DFT results

An O atom (bonded to 2 In and 1 Ga; 3.92 Å from the defect) at an O vacancy (charge +2; the missing O was bonded to 1 In, 1 Ga and 1 Zn; nearest metals Ga at 2.1 Å, In at 2.5 Å, Zn at 2.5 Å, In at 3.3 Å and Ga at 3.4 Å) in low-density a-InGaZnO₄ model with ρ = 4.75 g·cm⁻³ was studied in HSE06 on r²SCAN geometries (remark: such values missed their lab check; a learned potential made the glass), where its ¹⁷O C_Q equals 4.79 MHz.